Calculated properties

Task: estimate the HSE06 on r²SCAN geometries result for a Zn atom (bonded to 4 O; 3.54 Å from the defect) at interstitial H (charge -1; as a hydroxyl; nearest metals In at 2.6 Å, In at 2.6 Å, Ga at 2.7 Å, Ga at 2.8 Å and Ga at 3.0 Å) in amorphous multicomponent oxide with In, Ga and Zn cations in a mole ratio of 1:2:1 (remark: such values missed their lab check; a learned potential made the glass; metals trap two of the electrons, and in HSE06 such forms are almost never as stable as charge +1; includes a lasting rearrangement of the glass).
Answer: zinc-67 quadrupolar coupling C_Q 11.0 MHz

Task: estimate the LAK on r²SCAN geometries result for a Zn atom (bonded to 4 O; 3.69 Å from the defect) at an O vacancy (charge +2; the missing O was bonded to 4 Zn; nearest metals Zn at 2.1 Å, Zn at 2.6 Å, Zn at 2.7 Å, Zn at 2.8 Å and Zn at 3.4 Å) in amorphous Ga-Zn mixed oxide with a molar Ga-to-Zn ratio of 1:5 (remark: such values missed their lab check; a learned potential made the glass).
Answer: zinc-67 quadrupolar coupling C_Q -19.2 MHz

Task: estimate the HSE06 on r²SCAN geometries result for a Zn atom (bonded to 4 O; 3.75 Å from the defect) at an O vacancy holding one H (charge +1; as H on metal; the missing O was bonded to 2 In and 1 Zn; nearest metals Zn at 1.8 Å, In at 2.0 Å, In at 2.3 Å, In at 3.2 Å and Zn at 3.5 Å) in amorphous In-Zn mixed oxide with a molar In-to-Zn ratio of 1:2 (remark: such values missed their lab check; a learned potential made the glass).
Answer: zinc-67 quadrupolar coupling C_Q 19.4 MHz

Task: estimate the DFT (r2SCAN) result for a Zn atom (bonded to 4 O at 1.92 to 2.03 Å) in amorphous Ga-Zn mixed oxide with a molar Ga-to-Zn ratio of 1:2 (melt-quench model no. 3, without defects) (remark: such values missed their lab check; a learned potential made the glass).
Answer: zinc-67 quadrupolar coupling C_Q 20.1 MHz and asymmetry ηQ of the quadrupole coupling tensor 0.38

Q: What does HSE06 on r²SCAN geometries give for a Zn atom (with a share of the trapped electrons; neighbours O at 2.05, 2.14 and 2.26 Å; nearest metal Zn at 2.42 Å; 4.21 Å from the defect) at an O vacancy holding one H (charge -1; as H on metal; the missing O was bonded to 1 Ga and 2 Zn; nearest metals Ga at 1.7 Å, Zn at 2.0 Å, Zn at 2.3 Å, Zn at 2.8 Å and Ga at 3.6 Å) in amorphous Ga-Zn mixed oxide with a molar Ga-to-Zn ratio of 1:1 (remark: such values missed their lab check; a learned potential made the glass; it may ionize in a larger cell; metals trap two of the electrons)?
A: The zinc-67 quadrupolar coupling C_Q is 27.0 MHz and the asymmetry ηQ of the quadrupole coupling tensor is 0.76.

Q: What does DFT (r2SCAN) give for a Zn atom (bonded to 4 O at 2.00 to 2.19 Å) in amorphous In-Ga-Zn oxide (In:Ga:Zn = 1:3:6) (defect-free, quenched sample 5) (remark: such values missed their lab check; a learned potential made the glass)?
A: The zinc-67 quadrupolar coupling C_Q is 19.3 MHz and the asymmetry ηQ of the quadrupole coupling tensor is 0.51.

Task: estimate the LAK on r²SCAN geometries result for a Zn atom (bonded to 4 O; 3.36 Å from the defect) at interstitial H (charge -1; as H on metal; nearest metals In at 1.8 Å, Zn at 2.5 Å, Zn at 2.6 Å, Zn at 2.7 Å and Zn at 3.2 Å) in amorphous In-Zn mixed oxide with a molar In-to-Zn ratio of 1:3 (remark: such values missed their lab check; a learned potential made the glass; usually not the lowest form at this charge).
Answer: zinc-67 quadrupolar coupling C_Q -15.9 MHz

Q: What does DFT (r2SCAN) give for a Zn atom (bonded to 4 O; 2.86 Å from the defect) at interstitial H (charge +1; as a hydroxyl; nearest metals Ga at 2.3 Å, Ga at 2.6 Å, In at 2.8 Å, Zn at 2.9 Å and In at 3.0 Å) in amorphous InGaZnO4 (cooled at 3 K/ps) (remark: such values missed their lab check; a learned potential made the glass; includes a lasting rearrangement of the glass)?
A: The zinc-67 quadrupolar coupling C_Q is 34.3 MHz and the asymmetry ηQ of the quadrupole coupling tensor is 0.88.

Task: estimate the HSE06 on r²SCAN geometries result for a Zn atom (bonded to 4 O; 2.55 Å from the defect) at interstitial H (charge +1; as a hydroxyl; nearest metals Zn at 2.4 Å, Zn at 2.5 Å, Zn at 2.5 Å, Zn at 2.6 Å and Zn at 2.6 Å) in amorphous In-Zn mixed oxide with a molar In-to-Zn ratio of 1:5 (remark: such values missed their lab check; a learned potential made the glass; includes a lasting rearrangement of the glass).
Answer: zinc-67 quadrupolar coupling C_Q 27.4 MHz

Task: estimate the DFT (r2SCAN) result for a Zn atom (bonded to 5 O; 3.06 Å from the defect) at interstitial H (charge -1; as a hydroxyl; nearest metals Zn at 2.5 Å, In at 2.5 Å, Zn at 2.5 Å, In at 2.9 Å and Zn at 3.1 Å) in amorphous In-Zn oxide (In:Zn = 2:1) (remark: such values missed their lab check; a learned potential made the glass; it may ionize in a larger cell; metals trap two of the electrons, and in HSE06 such forms are almost never as stable as charge +1).
Answer: zinc-67 quadrupolar coupling C_Q -17.0 MHz and asymmetry ηQ of the quadrupole coupling tensor 0.76

Q: What does HSE06 on r²SCAN geometries give for a Zn atom (bonded to 4 O; 3.33 Å from the defect) at an O vacancy holding two H (charge +2; as one H on metal and a hydroxyl; the missing O was bonded to 3 In and 1 Zn; nearest metals Zn at 1.8 Å, In at 2.2 Å, In at 2.3 Å, In at 2.8 Å and In at 3.0 Å) in amorphous In-Zn mixed oxide with a molar In-to-Zn ratio of 1:1 (remark: such values missed their lab check; a learned potential made the glass; the sign means little, as η is near 1)?
A: The zinc-67 quadrupolar coupling C_Q is -17.8 MHz.

Task: estimate the HSE06 on r²SCAN geometries result for a Zn atom (bonded to 4 O; 2.24 Å from the defect) at an O vacancy holding one H (charge -1; as H on metal; the missing O was bonded to 2 In and 2 Zn; nearest metals Zn at 1.7 Å, In at 1.9 Å, Zn at 2.2 Å, In at 2.4 Å and Zn at 3.3 Å) in amorphous multicomponent oxide with In, Ga and Zn cations in a mole ratio of 3:1:1 (remark: such values missed their lab check; a learned potential made the glass; it may ionize in a larger cell; metals trap two of the electrons, and in HSE06 such forms are almost never as stable as charge +1).
Answer: zinc-67 quadrupolar coupling C_Q 28.2 MHz

Task: estimate the LAK on r²SCAN geometries result for a Zn atom (bonded to 4 O; 3.95 Å from the defect) at interstitial H (charge -1; as a hydroxyl; nearest metals Zn at 2.4 Å, Zn at 2.5 Å, Ga at 2.5 Å, In at 2.8 Å and Ga at 3.0 Å) in amorphous multicomponent oxide with In, Ga and Zn cations in a mole ratio of 2:1:3 (remark: such values missed their lab check; a learned potential made the glass; metals trap two of the electrons, and in HSE06 such forms are almost never as stable as charge +1; includes a lasting rearrangement of the glass).
Answer: zinc-67 quadrupolar coupling C_Q 19.1 MHz

Q: What does HSE06 on r²SCAN geometries give for a Zn atom (bonded to 5 O at 1.91 to 2.22 Å) in amorphous In-Ga-Zn oxide (In:Ga:Zn = 3:2:1) (defect-free, quenched sample 5) (remark: such values missed their lab check; a learned potential made the glass)?
A: The zinc-67 quadrupolar coupling C_Q is -14.7 MHz.

Q: What does HSE06 on r²SCAN geometries give for a Zn atom (bonded to 4 O at 1.91 to 2.09 Å) in amorphous In-Zn oxide (In:Zn = 5:1) (defect-free, quenched sample 3) (remark: such values missed their lab check; a learned potential made the glass)?
A: The zinc-67 quadrupolar coupling C_Q is -26.8 MHz.

Q: What does DFT (r2SCAN) give for a Zn atom (bonded to 4 O; to 5 O without the defect; 2.62 Å from the defect) at interstitial H (charge -1; as H on metal; nearest metals Zn at 1.6 Å, In at 2.0 Å, Zn at 2.4 Å, Zn at 2.6 Å and Zn at 3.2 Å) in amorphous multicomponent oxide with In, Ga and Zn cations in a mole ratio of 5:1:6 (remark: such values missed their lab check; a learned potential made the glass; usually not the lowest form at this charge; includes a lasting rearrangement of the glass)?
A: The zinc-67 quadrupolar coupling C_Q is 14.7 MHz and the asymmetry ηQ of the quadrupole coupling tensor is 0.71.

Task: estimate the DFT (r2SCAN) result for a Zn atom (bonded to 4 O; 2.91 Å from the defect) at interstitial H (charge -1; as a hydroxyl; nearest metals In at 2.7 Å, In at 2.8 Å, Zn at 2.9 Å, In at 3.2 Å and In at 3.3 Å) in amorphous multicomponent oxide with In, Ga and Zn cations in a mole ratio of 10:1:1 (remark: such values missed their lab check; a learned potential made the glass; it may ionize in a larger cell; metals trap two of the electrons, and in HSE06 such forms are almost never as stable as charge +1).
Answer: zinc-67 quadrupolar coupling C_Q 17.3 MHz and asymmetry ηQ of the quadrupole coupling tensor 0.86

Task: estimate the DFT (r2SCAN) result for a Zn atom (bonded to 4 O; 3.13 Å from the defect) at interstitial H (charge -1; as H on metal; nearest metals Zn at 1.6 Å, Zn at 1.7 Å, Zn at 2.8 Å, Ga at 3.0 Å and Zn at 3.1 Å) in amorphous Ga-Zn mixed oxide with a molar Ga-to-Zn ratio of 2:1 (remark: such values missed their lab check; a learned potential made the glass; usually not the lowest form at this charge).
Answer: zinc-67 quadrupolar coupling C_Q 22.5 MHz and asymmetry ηQ of the quadrupole coupling tensor 0.20

Task: estimate the DFT (r2SCAN) result for a Zn atom (bonded to 4 O at 1.92 to 2.10 Å) in amorphous multicomponent oxide with In, Ga and Zn cations in a mole ratio of 2:1:1 (melt-quench model no. 8, without defects) (remark: such values missed their lab check; a learned potential made the glass).
Answer: zinc-67 quadrupolar coupling C_Q 26.7 MHz and asymmetry ηQ of the quadrupole coupling tensor 0.36

Q: What does DFT (r2SCAN) give for a Zn atom (bonded to 4 O; 3.00 Å from the defect) at an O vacancy (charge +2; the missing O was bonded to 2 In and 2 Zn; nearest metals In at 2.1 Å, Zn at 2.4 Å, In at 2.6 Å, Zn at 2.8 Å and Zn at 2.8 Å) in amorphous multicomponent oxide with In, Ga and Zn cations in a mole ratio of 5:1:3 (remark: such values missed their lab check; a learned potential made the glass; includes a lasting rearrangement of the glass)?
A: The zinc-67 quadrupolar coupling C_Q is -20.7 MHz and the asymmetry ηQ of the quadrupole coupling tensor is 0.38.

Q: What does HSE06 on r²SCAN geometries give for a Zn atom (bonded to 4 O; 3.27 Å from the defect) at interstitial H (charge -1; as a hydroxyl; nearest metals Zn at 2.5 Å, Zn at 2.5 Å, In at 2.7 Å, Zn at 2.7 Å and Zn at 2.8 Å) in amorphous multicomponent oxide with In, Ga and Zn cations in a mole ratio of 1:1:4 (remark: such values missed their lab check; a learned potential made the glass; metals trap two of the electrons, and in HSE06 such forms are almost never as stable as charge +1; includes a lasting rearrangement of the glass)?
A: The zinc-67 quadrupolar coupling C_Q is 11.5 MHz.

Q: What does DFT (r2SCAN) give for a Zn atom (bonded to 5 O at 2.02 to 2.31 Å) in amorphous In-Ga-Zn oxide (In:Ga:Zn = 1:1:2) (defect-free, quenched sample 8) (remark: such values missed their lab check; a learned potential made the glass)?
A: The zinc-67 quadrupolar coupling C_Q is 22.6 MHz and the asymmetry ηQ of the quadrupole coupling tensor is 0.48.

Task: estimate the HSE06 on r²SCAN geometries result for a Zn atom (with a share of the trapped electrons; neighbours O at 1.99, 2.01 and 2.08 Å; nearest metal In at 2.69 Å; 1.78 Å from the defect) at an O vacancy holding one H (charge -1; as H on metal; the missing O was bonded to 1 In and 2 Zn; nearest metals Zn at 1.8 Å, In at 1.9 Å, Zn at 1.9 Å, In at 3.1 Å and Ga at 3.5 Å) in amorphous In-Ga-Zn oxide (In:Ga:Zn = 3:1:2) (remark: such values missed their lab check; a learned potential made the glass; it may ionize in a larger cell; metals trap two of the electrons, and in HSE06 such forms are almost never as stable as charge +1).
Answer: zinc-67 quadrupolar coupling C_Q -12.9 MHz and asymmetry ηQ of the quadrupole coupling tensor 0.76